Q: What does r2SCAN give for Au₂SnSb (P4/mmm, No. 123)?
A: The average volume per atom is 23.1 Å³ per atom.

Q: What does r2SCAN give for LaAgIn2 (I4/mmm)?
A: The C_abs/V of a small sphere in water (400–700 nm) is 21 μm²/μm³ and the C_abs/V of a small sphere in water (700–1350 nm) is 3.7 μm²/μm³.

Task: estimate the r2SCAN result for LaFeGeN (P4/nmm, No. 129).
Answer: average atomic basin volume of lanthanum from Bader analysis 19.8 Å3, average atomic basin volume of iron from Bader analysis 13.6 Å3, average atomic basin volume of germanium from Bader analysis 17.4 Å3 and average atomic basin volume of nitrogen from Bader analysis 14.9 Å3

Task: estimate the r2SCAN result for BaRuIn₃ (Pm-3m, No. 221).
Answer: main component V_zz of the EFG tensor at Ba 0.00 ×10²¹ V/m², main component V_zz of the EFG tensor at Ru 0.00 ×10²¹ V/m², main component V_zz of the EFG tensor at In -31.7 ×10²¹ V/m², η of the EFG at In 0.00, absolute value of the nuclear quadrupole coupling constant of indium 591 MHz and highest nuclear quadrupole resonance frequency of indium 98.5 MHz

Q: What does r²SCAN+U give for Rb2VW3O12 (C2/m)?
A: The E_f is -2.31 eV/atom.

Q: What does r2SCAN give for Ba₂Ag₇Zn (P-4m2, No. 115)?
A: The nearest-neighbour Ag–Ag distance is 2.71 Å, the closest Ag–Zn contact distance is 2.71 Å and the closest Ba–Ag contact distance is 3.61 Å.

Task: estimate the HSE06 result for RbCmCl₄ (P-1, No. 2).
Answer: calculated E_g (direct) 5.97 eV and calculated E_g (with SOC) 5.44 eV

Q: What does r²SCAN+rVV10 give for C₈H₁₀FeO₄ (P-1, No. 2)?
A: The main component V_zz of the EFG tensor at Fe is 9.32 ×10²¹ V/m² and the η of the EFG at Fe is 0.58.